DFT results

Within PBE+D3, the barium strontium cadmium oxide Ba₂Sr₃CdO₆ (space group Pmm2, no. 25) (remark: doubtful: the cell and its end members may not have kept one structure) is found to have an energy of mixing from Sr5CdO6 and Ba5CdO6 in the Pmmm structure of 19.96 meV/atom.